Task: estimate the r²SCAN+rVV10 result for an orthorhombic Pd2Te(011) slab (No. 62) (remark: perhaps lowered by a distortion).
Answer: surface energy σ 0.7 J/m^2

Task: estimate the DFT-r2SCAN result for V3Sn (Cmcm).
Answer: heat of formation -0.1 eV atom⁻¹
When V3Sn (cubic, Pm-3n) is measured, the formation enthalpy is -66.9 kJ/mol, or -0.173 eV/atom (298 K).

Task: estimate the HSEsol result for monoclinic Ag2TiO3 (No. 15).
Answer: calculated direct band gap 2.71 eV, crystal density 6.59 g/cc and decomposition energy ΔE_d (compound minus competing phases) 16 meV per atom

Task: estimate the an optimally tuned hybrid (PBE-based) result for orthorhombic SrZn2O3 (No. 71).
Answer: tuned short-range Fock exchange fraction α 26.4 % and quadratic spread of the Wannier function used to tune the functional 1.15 Å²

Q: What does DFT-r2SCAN give for the (0001) surface of CaNi2Si (P63/mmc) (no spin)?
A: The electron work function is 2.3 eV.

Task: estimate the Boltzmann equation in the hybrid HSE06 result for orthorhombic Cu2GeSeS2 (No. 44) (temperature: 300).
Answer: average κ_L at 300 K (HSE06, BTE) 3.52 W m-1 K-1, lowest principal lattice thermal conductivity (LTC) at 300 K from an HSE06 phonon BTE calculation 2.96 W m-1 K-1, κ_L,max/κ_L,min at 300 K (HSE06, BTE) 1.42, mean ratio of phonon linewidth to phonon frequency at 300 K from the Boltzmann equation with HSE06 force constants 3.98 % and relative coherence contribution to the lattice thermal conductivity at 300 K (BTE, HSE06) 3.28 %

Task: estimate the DFT-r2SCAN result for tetragonal La2Ni4ZnSi3 (No. 99).
Answer: K_0 111 GPa

Task: estimate the DFT-HSE06 result for rhombohedral InSbF6 (No. 148).
Answer: calculated direct band gap 4.20 eV

Task: estimate the DFT-HSE06 result for cubic HgIn2O4 (No. 227).
Answer: HSE06 Fermi surface complexity factor for electrons 0.9, HSE06 conduction-band effective mass in the light-mass direction 0.18 m0, m_e* (HSE06, heaviest direction) 0.18 m0, assured HSE06 conduction-band complexity factor 0.9, assured electron density-of-states effective mass (HSE06) 0.18 m0 and min[E_CB2(k) − E_CB1(k)] for k near the CBM (HSE06, up to 5 eV) 3.16 eV

Q: What does DFT-r2SCAN give for AgCuMgSiS4 (Pc)?
A: The high-frequency dielectric constant ε_∞ is 5.64, the lowest optical phonon frequency at Γ is 43 cm⁻¹, the highest Γ-point phonon frequency including LO–TO splitting is 547 cm⁻¹ and the mean polar phonon frequency is 270 cm⁻¹.

Q: What does DFT-r2SCAN give for monoclinic Ba2ZnSi2O7 (No. 15)?
A: The heat of formation is -3.0 eV atom⁻¹.

Task: estimate the DFT-r2SCAN result for TbSb (Fm-3m).
Answer: heat of formation -1.4 eV atom⁻¹